First-principles data

glassy HfO2-Nb2O5-La2O3-SiO2 (23.8 mol% Nb2O5, 12.2 mol% La2O3 and 6.8 mol% SiO2, balance HfO2) by r²SCAN+rVV10 (remark: a learned potential made the glass) => density 6.60 g/cm³
melt-quenched amorphous Nb0.11Te0.89O2.055 by r²SCAN+rVV10 (remark: a learned potential made the glass) => density 5.436 g/cm³, Young's modulus 43.889 GPa, mean coordination of the cations 4.228, mean bond length 1.959 Å, formation energy -1.317 eV/atom